Simulation summary

HSE06 gives a Cl-for-N substitution (Cl_N) in wurtzite AlN [P63mc] (defect charge of +2) a d_Cl–Al (3 nearest Al) of 2.26 Å, a spring constant along the Cl–Al axis for each of the 3 nearest Al atoms of 5.3 eV/Å², an interatomic distance r(Cl–Al) to the 4th closest Al atom of 2.44 Å and a Cl–Al stretching force constant for the 4th nearest Al atom of 1.5 eV/Å².